At the GGA-PBE level, an atomically thin sheet of HfVSe2Te2 (Pm) (1 layer) shows an electronic density of states near the Fermi level (within about 0.2 eV) of 0.476 states/eV per atom, a spin polarization near the Fermi level of 64.23 % and a largest single-site spin moment (m_max) of 1.952 μB. According to GGA-PBE, the (1 0 0) face of Ni3Sb (Pmmn) (6.4 Å film) (remark: doubtful) has an electronic density of states near the Fermi level (within about 0.2 eV) of 0.953 states/eV per atom.